With PBEsol (partly with r2SCAN force constants) + T-matrix and Boltzmann transport, we obtain for interstitial Cu in zinc-blende GaP in F-43m (charge +1, no free-carrier scattering, 1e20 defects/cm³, 300 K, relaxation-time approximation) (remark: the same calculation in r2SCAN missed its lab check on dopants that give free carriers; the defect's scattering is probably a little low; may not be converged in the phonon mesh) a frequency below which phonons contribute 50% of κL of 1.3 THz and a MFP below which phonons contribute 50% of the lattice thermal conductivity of 450 nm.